Calculated properties

We ran r2SCAN meta-GGA on the La$_2$NS(01$\bar{1}$5) surface in R$\bar{3}$m and found that its work function is 1.91 eV.
We ran r2SCAN meta-GGA on the Au$_6$CdPd(112) surface in I4/mmm and found that its work function is 4.90 eV.
We ran r2SCAN meta-GGA on the Fe$_2$Si$_2$Y(001) surface in I4/mmm and found that its work function is 2.49 eV.
When the LiMgPt$_2$(110) surface in Fm$\bar{3}$m is calculated with r2SCAN meta-GGA, the work function is 4.20 eV.
When the COTi$_2$(001) surface in I4$_1$/amd is calculated with r2SCAN meta-GGA, the work function is 3.22 eV.
When the Ag$_3$Ba$_4$Si$_{20}$(110) surface in Pm$\bar{3}$n is calculated with r2SCAN meta-GGA, the work function is 3.67 eV.
When the AlCuPt$_4$(001) surface in C2/m is calculated with r2SCAN meta-GGA, the work function is 5.75 eV.
When the Al$_5$GeTi$_2$(101) surface in Cmmm is calculated with DFT (PBEsol), the work function is 4.25 eV.
We ran r2SCAN meta-GGA on the CoFe$_2$P$_3$Re$_2$W(101) surface in Pnma and found that its work function is 4.68 eV.
We ran rev-vdW-DF2 on the Cu$_2$Te$_3$(112) surface in C2/m and found that its work function is 5.04 eV.
Experimentally, Cd (P63/mmc) has a work function of 4.22 eV (polycrystal or average over low-index faces). When the hcp Cd(10$\bar{1}$0) surface is calculated with r2SCAN+rVV10, the work function is 4.07 eV.
When the B$_4$BeW$_4$(112) surface in C2/m is calculated with r2SCAN meta-GGA, the work function is 4.79 eV.
When the (112) surface of HfPt5Be in P4/mmm is calculated with r2SCAN meta-GGA, the work function is 5.16 eV.
We ran r2SCAN meta-GGA on the (001) surface of MgMnO4 in P-1 and found that its work function is 6.75 eV.
We ran r2SCAN meta-GGA on the VW(110) surface in Fd$\bar{3}$m and found that its work function is 4.87 eV.
We ran r2SCAN+rVV10 on the Bi$_2$Se(0001) surface in P$\bar{3}$m1 and found that its work function is 4.97 eV.
We ran DFT (PBEsol) on the Ac$_2$NTe(001) surface in P4/nmm and found that its work function is 1.64 eV.
We ran r2SCAN meta-GGA on the Fe$_2$ScV(100) surface in Fm$\bar{3}$m and found that its work function is 3.31 eV.
We ran r2SCAN meta-GGA on the B$_2$FeSiTa$_4$(112) surface in I4/mcm and found that its work function is 3.73 eV.
We ran r2SCAN meta-GGA on the AcSn$_3$(331) surface in Pm$\bar{3}$m and found that its work function is 3.52 eV.
When the AlNi$_4$Pd$_5$Ti$_2$(113) surface in P4/mmm (ISPIN = 1) is calculated with r2SCAN meta-GGA, the work function is 4.86 eV.
When the GeLa$_2$S(10$\bar{1}$7) surface in R$\bar{3}$m is calculated with r2SCAN+rVV10, the work function is 3.46 eV.
We ran r2SCAN meta-GGA on the Pd$_2$Ti(112) surface in I4/mmm and found that its work function is 4.09 eV.
We ran DFT (PBEsol) on the BHf$_5$Ir$_3$(11$\bar{2}$2) surface in P6$_3$/mcm and found that its work function is 4.00 eV.
We ran r2SCAN meta-GGA on the AsBaPd(10$\bar{1}$2) surface in P6$_3$/mmc and found that its work function is 3.44 eV.
We ran r2SCAN meta-GGA on the (10-14) surface of Ta6WFe6 in R-3m and found that its work function is 4.01 eV.
When the (112) surface of YTaN2 in Pnma is calculated with r2SCAN meta-GGA, the work function is 3.58 eV.
When the Hf$_2$N$_4$YZr(01$\bar{1}$8) surface in R$\bar{3}$m is calculated with r2SCAN meta-GGA, the work function is 1.85 eV.
We ran r2SCAN meta-GGA on the Al$_2$InZr(221) surface in P4/mmm and found that its work function is 4.08 eV.
We ran r2SCAN+rVV10 on the BeIr$_2$(0001) surface in P$\bar{3}$m1 and found that its work function is 5.69 eV.
We ran r2SCAN meta-GGA on the SiTi$_2$(031) surface in Immm and found that its work function is 4.35 eV.
We ran r2SCAN meta-GGA on the AlLiPt$_2$(101) surface in P4/mmm and found that its work function is 4.26 eV.